Calculated properties

optB88-vdW//rev-vdW-DF2 gives CHOH* → COH* + H* on the Al-terminated NiAl(100) surface (remark: not checked against measurements) a reaction energy (each species adsorbed separately) of 0.36 eV. rev-vdW-DF2 predicts that H loss from cyclo[CCCH2CHCHCHCHCH]* to the surface, giving cyclo[CCCH2CHCCHCHCH]* + H*, on Rh(100) (remark: not checked against measurements) has a reaction energy (each species adsorbed separately) of 0.03 eV. RPBE//rev-vdW-DF2 gives the reaction IrCp(CO)2* → IrCp(CO)* + CO* on Ir(100) (remark: this method puts whole depositions too far uphill; an adsorbate's ring lies on the surface, and has nearly left its metal) a reaction energy (each species adsorbed separately) of -0.52 eV.